First-principles data

DFT-HSE06 run on Y4Po3Te [Pm-3m] (remark: doubtful: the cell and its end members may not have kept one structure) finished: formation energy referenced to the Fm-3m phases of YPo and YTe = 7.658 meV/atom